Computed values

BEEF-vdW gives spinel ZnGa2O4 (+3% uniaxial strain along [110]) a theoretical minimum direct band gap of 2.328 eV.